Calculated properties

At the r2SCAN+rVV10//rev-vdW-DF2 level, the reaction Ru(cymene)(chd)* → Ru(cyclo[C(CH(CH3)2)CHCHC(CH2)CHCH])(chd)* + H* on Ru(0001) precovered with 5.0 O per nm² (1.59 nm² cell, chd: 1,3-cyclohexadiene, cymene: p-cymene) (remark: the same calculation in rev-vdW-DF2 missed its lab check on clean surfaces' barriers; any barrier to entering the layer is left out) shows a TS energy vs. gas-phase reactant of -1.50 eV.
According to a mean-field microkinetic model on rev-vdW-DF2 (worse than guessing on published processes), thermal ALD of MoSi2 on Mo/Si-terminated tetragonal MoSi2(110) from Mo(C6H6)2, then Si2Cl6, then H2 (doses: 10 Pa for 2 s then 100 Pa for 10 s then 100 Pa for 10 s, with 5 s purges) (remark: this model missed its lab check; the model has no sink for the precursor's carbon, so any that stays limits growth; some by-products' volatility is assumed; the precursor may go on decomposing, so the real window may end far lower; the film may be impure) has an onset temperature of the ALD window in a scan from 50 to 400 °C of 175 °C.
At the r2SCAN+rVV10//rev-vdW-DF2 level, CO adsorbed on the mixed aluminum/iridium-terminated (110) face of IrAl already covered with 6.8 Al(CH3) species per square nanometer (slab cell with a surface area of 1.02 nm²) (remark: the same calculation in rev-vdW-DF2 missed its lab check on clean surfaces) shows an adsorption energy, with more negative values meaning stronger binding of -0.64 eV and an adsorption energy difference from the bare surface (positive if weaker) of 1.78 eV.
At the r2SCAN+rVV10 on rescaled r2SCAN geometries level, interstitial O in NiSi (Pnma) (most stable site, O taken from H2O with release of H2) (remark: not checked against measurements) shows a solution energy without ZPE correction of 2.43 eV and a solution energy with zero-point vibrational energy (ZPVE) evaluated at the r2SCAN level of 2.22 eV.
According to rev-vdW-DF2, an ordered monolayer of the thiol C6H6S (R-SH → RS* + H*, R = phenyl, H* on a surface anion) on pristine anatase TiO2(101) (remark: not checked against measurements; a small difference, which magnifies errors; at one density or more, not every molecule is bonded to the surface; at one density or more, protons moved, so the layer isn't quite the equation's product) has a differential reaction energy per molecule from 3.45 to 5.17 molecules/nm² (negative = favorable) of -0.3 eV.
According to r2SCAN with HSE06 band edges, Er substituting for Al (ErAl) in luzonite Ga3AlAs4 (ordered alloy, chemical potentials referenced to the elemental phases) (remark: the guest's 4f shell is frozen; not checked against measurements) has an E_form (EF at midgap) of -0.05 eV and an equilibrium charge state for a mid-gap Fermi level of 0.00 e.
At the r²SCAN level, an O atom (bonded to 1 In, 1 Ga and 2 Zn at 1.84 to 2.25 Å) in amorphous In-Ga-Zn-O (In:Ga:Zn = 2:1:3) (quenched sample no. 6, free of defects) (remark: such values missed their lab check; a learned potential made the glass; the sign means little, as η is near 1) shows a C_Q(¹⁷O) of 2.07 MHz and an asymmetry ηQ of the quadrupole coupling tensor of 0.94.
At the r2SCAN on HSE06 geometries level, Se substituting for O (SeO) in β-Ga2O3 (C2/m) (charge +3, spin 1/2, on the O site with 3 Ga at a mean 1.91 Å, about C1 symmetry, nucleus: O with 1 Se at 1.78 Å and 2 Ga at 1.96 to 2.21 Å, 1.78 Å from the atom with the most spin) (remark: this charge is never the stable one) shows a ¹⁷O CQ of -9.65 MHz and a Voronoi spin population of the atom of 0.081 electrons.
At the r²SCAN level, a Ga atom (bonded to 6 O; 3.65 Å from the defect) at interstitial H (charge -1; as a hydroxyl; nearest metals Ga at 2.4 Å, Ga at 2.6 Å, In at 2.6 Å, Ga at 2.7 Å and In at 3.0 Å) in amorphous In-Ga oxide (In:Ga = 1:2) (remark: not checked against measurements; a learned potential made the glass; metals trap two of the electrons, and in HSE06 such forms are almost never as stable as charge +1; without the cell's charged background, about 0.2 eV higher per unit of positive charge; with the core hole its sign may differ) shows a Ga 1s binding energy shift in the initial-state approximation, relative to the Ga mean in the pristine film of -0.09 eV and a defect-induced initial-state shift in the Ga 1s binding energy of the same atom of 0.08 eV.
At the r²SCAN level, Ta substituting for Cu at the (112)[1-10] symmetric tilt grain boundary in θ-CuAl2 (1.21 solute atoms per nm²) (remark: not checked against measurements; may include another fault beside the boundary; a lower structure may exist) shows a ΔE_seg, most stable site, referenced to the like site in bulk CuAl2 (negative for binding) of -1.58 eV.
According to r2SCAN+rVV10//rev-vdW-DF2, the reaction Ru(Me-amd)2(CO)2* → Ru(Me-amd)2(CO)* + CO* on Al-terminated RuAl(100) precovered with 14.9 Al per nm² (1.61 nm² cell, Me-amd: N,N'-dimethylacetamidinate) (remark: the same calculation in rev-vdW-DF2 missed its lab check on clean surfaces' barriers; the surface itself rearranges; the saddle has no imaginary mode on a rigid slab; the layer is metastable; an earlier saddle may be higher) has an ETS − EIS, with the adsorbed reactant as initial state of 0.92 eV.
According to r2SCAN+rVV10, lone rhenium atom on a free-standing one-layer h-BN membrane with a 21.8° pentagon/heptagon tilt grain boundary of the N-N bonded type (where the adatom comes to rest after approaching the upper face) has a Bader partial charge of rhenium of 0.04 e, a Hirshfeld-partitioned spin magnetization on Re of 4.91 Bohr magnetons, a total magnetization of 5 Bohr magnetons, a nearest-neighbor Re–N distance of 3.19 Å and a nearest-neighbor Re–B distance of 3.49 Å.